Calculations on V_O in a-Ga-Zn-O (Ga:Zn = 2:1) (mean over sites, Fermi level at the conduction band minimum, against ½O2) with r2SCAN (remark: a learned potential made the glass; not checked against measurements) yield a formation energy in charge state +2 of 4.43 eV and a formation energy in charge state 0 of 3.99 eV.

With ωB97M-V//ωB97X-D3(BJ), we obtain for the gas-phase dissociation TeEtCl⁺ → TeCl⁺ + C2H5 (remark: not checked against measurements) a reaction energy for dissociation at 0 K of 2.83 eV.

With r2SCAN, we obtain for Mo<sub>2</sub>Ni<sub>6</sub>P<sub>3</sub> (Pmmn) (r2SCAN structure, axes a < c < b) a G/A (ballistic) across (111) of 0.383 ×10¹⁵ S/m².

Calculations on the reaction [C2H5O]* + MoCl5 → Cl* + [C2H5O]MoCl4 at a full inhibitor layer of ethanol (bound by EtOH + OH* → C2H5O* + H2O; 5.4 per nm²), less one molecule per cell, on amorphous Al<sub>2</sub>O<sub>3</sub> with 7.2×10¹⁴ OH/cm² (1.11 nm² cell, gas at 10 Pa) with transition-state theory on optB88-vdW//r2SCAN+rVV10 (remark: not checked against measurements; in the adsorbed product the ligand only bridges to the surface; one patch of a glass that a learned potential made; the slab has a lower form; with estimated vibrations) yield a base-10 logarithm of the product desorption rate constant in s⁻¹ at 400 °C of 11.2.

With scalar-relativistic CCSD(T), we obtain for the Ru + Ru system (two neutral atoms in free space) (lowest electronic state found, relative to the separate atoms) (remark: not checked against measurements) an interatomic potential energy U(r) at r = 1.1 Å of 109.1 eV, an interatomic potential energy U(r) at r = 1.2 Å of 63.77 eV, an interatomic potential energy U(r) at r = 1.5 Å of 8.693 eV, an interatomic potential energy U(r) at r = 1.6 Å of 2.819 eV, an interatomic potential energy U(r) at r = 1.8 Å of -2.027 eV and an interatomic potential energy U(r) at r = 2 Å of -2.705 eV.

With ωB97M-V//ωB97X-D3(BJ), we obtain for gaseous Rh(NH2)2 (name: diamidorhodium) (remark: not checked against measurements; a ground state's spin is unsure) an EA_adiab of 1.25 eV and a vertical detachment energy of the anion of 1.54 eV.

Calculations on an In atom (bonded to 5 O; 2.76 Å from the defect) at an O vacancy (charge +2; the missing O was bonded to 1 In, 1 Ga and 1 Zn; nearest metals Zn at 2.4 Å, Ga at 2.7 Å, In at 2.8 Å, Zn at 3.2 Å and Zn at 3.3 Å) in a-In–Ga–Zn–O with cation ratio In:Ga:Zn = 5:1:6 with r2SCAN (remark: such values missed their lab check, which had only other elements; a learned potential made the glass) yield a ¹¹⁵In NMR quadrupolar coupling parameter C_Q of 307 MHz and a quadrupole asymmetry parameter η of 0.35.

With RPBE on rescaled PBEsol geometries, we obtain for the close-packed B-type step (triangular microfacet) on the (111) surface of cobalt disilicide (fluorite structure, unreconstructed, terrace ending in a whole Si-Co-Si layer, one layer high, from the vicinal (331) surface with terraces 7.6 Å wide, second lowest-energy edge termination in PBEsol at midway chemical potentials, whose least coordinated atom is Si with 4 neighbours, with 1 more Si atom per period than the crystal and its terraces would have) (remark: rough, as it depends on the slab's thickness; such dipoles came out smaller than the few measured ones) an electric dipole moment of one repeat length of step (positive for work function change ΔΦ < 0) of -0.078 D.

Calculations on gaseous EtOH (name: ethanol) with B2GP-PLYP-D3(BJ)//ωB97X-D3(BJ) yield a first vertical ionization energy of 10.77 eV and an adiabatic IP of 10.20 eV.

Calculations on the reaction Mo(acac)* → Mo(CH3C(O)CC(CH3)O)* + H* on Mo(110) (acac: acetylacetonate) with harmonic transition-state theory on optB88-vdW//rev-vdW-DF2 (remark: the same calculation in rev-vdW-DF2 missed its lab check on barriers) yield a log10 of the forward rate coefficient in s⁻¹ at 200 °C of 8.0, a log10 of the forward rate coefficient in s⁻¹ at 300 °C of 8.9, a log10 of the forward rate coefficient in s⁻¹ at 400 °C of 9.6 and a log10 of the reverse rate constant in s⁻¹ at 300 °C, per site at unit coverages of 4.4.

With ωB97M(2)//PBE0-D3(BJ), we obtain for the gas-phase reaction SbCl2(SH) → SbCl2 + SH (remark: not checked against measurements) a bond dissociation enthalpy at 298 K of 256.0 kJ mol⁻¹.

Calculations on the gas-phase dissociative electron attachment e⁻ + SiH2(NsBu2) → SiH2⁻ + NsBu2 with PBE0-D3(BJ)//ωB97X-D3(BJ) (remark: not checked against measurements) yield a thermodynamic energy threshold E<sub>thr</sub> at 0 K of 1.74 eV.

Calculations on the ligand transfer F* + TiCl4 → Cl* + TiFCl3, which hands Cl to the added Zr atom (originally bonded to 6 F) on β-ZrF<sub>4</sub>(100) slab with one ZrF<sub>4</sub> unit added (1.54 nm² cell) with r2SCAN+rVV10 (remark: this method missed its lab check on barriers; a higher saddle may lie on the way; a lower path may exist; the saddle may be that of another motion) yield a forward activation barrier starting from the adsorbed reactant of 0.21 eV, a ΔE<sub>TS</sub> (relative to the separated reactants) of -0.96 eV, a reverse activation energy from an intermediate of 0.09 eV and an overall activation energy with desorption included, taken as the largest climb from any state to a later one of 1.23 eV.

With r2SCAN, we obtain for an nitrogen vacancy in an O-rich TiN(001)/a-Ta<sub>2</sub>O<sub>5</sub>/TiN(001) stack (5.2 additional O per nm²) (in the electrode's outer plane at interface 1, at a site bonded to 5 Ti, 8.6×10¹³ per cm²) (remark: one site in one model; not checked against measurements) an E<sub>form</sub> (E<sub>F</sub> = electrode Fermi level, μ referenced to molecular N<sub>2</sub>) of 2.55 eV.

Calculations on the gas-phase silylation MoH2Cp2 + Si2H6 → MoH(SiH3)Cp2 + SiH4 with PW6B95-D3(BJ)//ωB97X-D3(BJ) (remark: not checked against measurements; a lower saddle may exist) yield an enthalpy of activation at 298 K (singlet pathway, from separated reactants) of 161.6 kJ mol⁻¹.

Calculations on the reaction O-H* + Ru(tmm)(CO)3 → O-Ru(CO)3(tmm·H)* (Ru(tmm)(CO)3 = tricarbonyl(trimethylenemethane)ruthenium) at a full inhibitor layer of trimethoxy(propyl)silane (bound by Si(nPr)(OMe)3 + H* → SiC5H13O2* + CH4O; 1.6 per nm²) on amorphous Ta<sub>2</sub>O<sub>5</sub> with 4.7×10¹⁴ OH/cm² (1.27 nm² cell, gas at 10 Pa) with transition-state theory on HSE06-D3(BJ)//r2SCAN+rVV10 (remark: not checked against measurements; a higher saddle may lie on the way; an unconfirmed saddle; one patch of a glass that a learned potential made; the slab has a lower form; with estimated vibrations) yield an activation energy for reaction out of the adsorbed state from the Arrhenius equation at 250 °C of 1.51 eV, a log10 of the first-order rate constant for reaction of the adsorbed species, in s⁻¹, at 250 °C of -1.3, a log10 of the rate constant of the reverse reaction in s⁻¹ at 250 °C of 0.5 and a log10 of the forward rate per site in s⁻¹ at 250 °C, ignoring the reverse reaction of -8.6.

With HSE06, we obtain for an O vacancy near the interface of amorphous HfO2 on amorphous InGaZn4O7 (2.0 Å into the amorphous InGaZn4O7 from interface 2, at a site bonded to 1 Ga + 1 In + 2 Zn) (remark: one site in one model) a total spin magnetic moment (q = +1) of 1 μ_B, a min. Ga-Zn distance across vacancy (charge state +1) of 2.99 Å and a maximum on-site spin moment from Hirshfeld partitioning, on Ga, charge state +1 of 0.36 μ_B.

With scalar-relativistic MP2, we obtain for a two-atom system of uncharged Mg and Te in free space (lowest electronic state found, relative to the separate atoms) (remark: not checked against measurements) an interatomic potential energy U(r) at r = 0.2 Å of 11010.4 eV, an interatomic potential energy U(r) at r = 0.25 Å of 6790.5 eV, an interatomic potential energy U(r) at r = 0.3 Å of 4518.6 eV, an interatomic potential energy U(r) at r = 0.35 Å of 3153.0 eV, an interatomic potential energy U(r) at r = 0.45 Å of 1613.9 eV and an interatomic potential energy U(r) at r = 0.5 Å of 1193.7 eV.

Calculations on a surface Ti atom (bonded to 5 N, and to O of the adsorbate; 0.1 Å above the adsorbate-free surface's top heavy atom; one of 2 alike) beside intact adsorbed O2 on bare TiN(100) (coverage 0.86 per nm²) with RPBE ΔSCF on r2SCAN+rVV10 geometries (remark: its lab check passed, but had no case like this) yield a Ti 2p3/2 BE shift from the substrate signal of 0.47 eV.

With B3LYP-D4/C-PCM, we obtain for the transition state in the aqueous oxidation of the Ge-H bond of GeH3-H by peracetic acid (3 further explicit waters, etchant at 1 mol/L, one-step oxidation; at this point: Ge-O forms, H-O forms, Ge-H breaks and O-O breaks) a Ge-H bond distance (bond to the leaving group) of 1.643 Å, an imaginary-mode frequency ν<sub>i</sub> (magnitude) of 809 cm-1, a Ge···O distance for the bond being formed of 2.975 Å and an angle between the incoming and leaving groups at the reaction center of 7 deg.

Calculations on CH<sub>3</sub>N(CH<sub>3</sub>)CH<sub>2</sub>CHN(CH<sub>2</sub>)CH<sub>3</sub>* → CH<sub>3</sub>N(CH<sub>3</sub>)CH<sub>2</sub>CN(CH<sub>2</sub>)CH<sub>3</sub>* + H* on the Si-terminated NiSi<sub>2</sub>(111) surface with harmonic transition-state theory on rev-vdW-DF2 (remark: this method missed its lab check on barriers) yield a log10 of the forward rate coefficient in s⁻¹ at 200 °C of 2.4, a log10 of the forward rate coefficient in s⁻¹ at 300 °C of 4.1, a log10 of the forward rate coefficient in s⁻¹ at 400 °C of 5.4 and a log10 of the reverse rate constant in s⁻¹ at 300 °C, per site at unit coverages of 2.6.

With PBEsol + Boltzmann transport with a constant relaxation time, we obtain for Lu6Ni2Sn (Immm) (r2SCAN structure, axes a < b < c) (remark: the same calculation in r2SCAN missed its lab check on Hall coefficients for a constant mean free path) a low-field Hall coefficient R<sub>0</sub> for H ∥ a at T = 295 K of 1.42 ×10⁻¹⁰ m³/C, an ordinary low-field Hall coefficient R<sub>H</sub> for B ∥ b at 295 K (negative for electrons) of -2.02 ×10⁻¹⁰ m³/C, an ordinary weak-field Hall coefficient at 295 K with the field along the c axis (negative for electron-like carriers) of -2.28 ×10⁻¹⁰ m³/C and a directionally averaged low-field Hall coefficient R<sub>0</sub> at T = 295 K of -0.962 ×10⁻¹⁰ m³/C.

With harmonic transition-state theory on RPBE//rev-vdW-DF2, we obtain for the reaction CH3O* → HCHO* + H* on Ru/Si-terminated CsCl-type RuSi(110) a log10 of the forward rate coefficient in s⁻¹ at 200 °C of -0.1, a log10 of the forward rate coefficient in s⁻¹ at 300 °C of 2.0, a log10 of the forward rate coefficient in s⁻¹ at 400 °C of 3.5 and a log10 of the reverse rate constant in s⁻¹ at 300 °C, per site at unit coverages of 8.5.

Calculations on wurtzite AlN with silicon substituted on 6.25% of cation sites and a compensating cation-vacancy concentration of 2.08% of cation sites ((0001) film at -1% biaxial strain, one quasi-random Al44Si3N48 cell) with r2SCAN+rVV10 yield an average AIM (Bader) charge of Al of 2.50 e, an average AIM (Bader) charge of Si of 3.16 e and an average AIM (Bader) charge of N of -2.49 e.